At the r2SCAN+rVV10 level, polar orthorhombic (Pca21) ZrO2 with La on 6.25% of the cation sites and compensating vacancies on 1.56% of the O sites ((001) film at +1% biaxial strain, one quasi-random Zr30La2O63 cell) shows a mean net Bader charge of Zr of 2.69 e.